Calculated properties

crystal & space group & case & functional & calculated min. direct gap [eV] \\
\hline
CsNa₂Bi & Pmmn & at 3 GPa & HSE06 & 1.058 \\